DFT results

Calculations on cubic lithium iodide with PBE0 yield a highest Γ phonon frequency (with NAC) of 277 cm^-1 and a LO(Γ) frequency of 277 cm^-1.